Calculated properties

Calculations on tetragonal Re1 Ta4 (I4/m) with WC (remark: doubtful: it includes the strain energy of another functional's geometry) yield a formation energy of -0.2 eV/atom.
Calculations on Mg2Zn5O7 (Imm2) (Imm2 order with 43% unlike pairs) with PBEsol yield a formation energy of -1.8 eV/atom.